When C-site Cl in beta-SiC ([defect] = 1×10²⁰ cm⁻³, q = +3, ignoring scattering from mobile carriers) is calculated with r²SCAN + T-matrix and Boltzmann transport (remark: this method missed its lab check on dopants that give free carriers), the average mass-only phonon-defect scattering rate at 2 THz is 0.048 ns⁻¹, the average mass-only phonon-defect scattering rate at 3 THz is 0.27 ns⁻¹, the average mass-only phonon-defect scattering rate at 4 THz is 1.0 ns⁻¹, the average mass-only phonon-defect scattering rate at 6 THz is 8.7 ns⁻¹, the average mass-only phonon-defect scattering rate at 8 THz is 44 ns⁻¹ and the average mass-only phonon-defect scattering rate at 12 THz is 22 ns⁻¹.